Computed values

[HSE] TiTa2Ru (Immm): calculated energy gap = 0.00 eV